Computed values

## Zn<sub>4</sub>Se<sub>3</sub>O [No. 38]
SevenNet-l3i5 (machine-learned potential) results
volume: 21 Å³ per atom